According to HSE12s, the Sc3Te2S2(110) surface (C2/m) (film 10.7 angstroms in thickness) has a workfunction of 4.1 eV.
According to WC, the SrPtIn4(110) surface (Cmcm) (film 8.8 angstroms in thickness) has a workfunction of 3.1 eV.
At the r²SCAN level, the (001) surface of tetragonal CsO2 (I4/mmm) (10.7 Å film) shows a workfunction of 4.4 eV.
At the PBEsol level, a thin film exposing the (10-10) face of TiCoGe (around 10 Å in thickness, indices relative to the ordered structure's axes, outermost Co exchanged for Ni) shows a workfunction of 5.0 eV.
At the r²SCAN level, the (100) surface of ScHfIr2 (I4/mmm) (4.4 Å film) shows a workfunction of 4.0 eV.
According to r²SCAN, the BaRh2GeP(100) surface (I4mm) (film 8.0 angstroms in thickness) has a workfunction of 3.9 eV.
At the r²SCAN level, the GaAl5(10-10) surface (P-3m1) (film 4.9 angstroms in thickness) shows a workfunction of 4.2 eV.
According to r²SCAN, the (11-20) surface of BaAgF6 (R-3m) (7.5 Å film) has a workfunction of 7.9 eV.